crystal; symmetry; functional; remark; electron effective mass m* [m₀]
BaB2SiTe6; P1; optB86b-vdW; doubtful; 0.53
strontium metavanadate; C2/m; PBEsol; doubtful; 5.36
AsSeBr; P3m1; HSE06+D3(BJ); -; 0.37
SrCa3Sn2O8; Pm; HSE06; -; 0.38
AsSAt; P21/m; LDA; -; 0.14
MgCdZn2S4; Cm; optB88-vdW; -; 0.17
CdSbSe3; R-3; r²SCAN+D3(BJ); -; 0.15
SrCaPCl; P3m1; LDA; -; 0.68
Sn4SSe7; P3m1; optB88-vdW; -; 0.33
Fr3CsBr4I4; Amm2; SOGGA; -; 0.82
K3RbBeSb2; R3m; mTASK; -; 1.27
Sn3SbO4F3; R3; vdW-DF2; -; 2.14
NaCaAsO4; I-4; LDA; -; 0.51
CsRb4AgO2Te; P4/mmm; r²SCAN+D4; doubtful; 0.65
CsKH2; R3m; LMBJ; -; 0.61
Ag3AuTe2; R32; r²SCAN; doubtful; 0.32
Hg4Mg3Se2Te5; R3m; HSE06; -; 0.06
Sr3InPO3; P63/mmc; mTASK; -; 0.33
NaGaSe2O8; C2/m; PBEsol; -; 0.51
CsRb2LuI6; R3; SOGGA; doubtful; 2.11
YAlO2S; P4mm; HISS; -; 0.49
Y2AlInO6; P21/c; r²SCAN; -; 0.46
LiAlSe2O8; C2/m; PBEsol; -; 0.58
RbNaCdTe2; I-4m2; WC; -; 0.14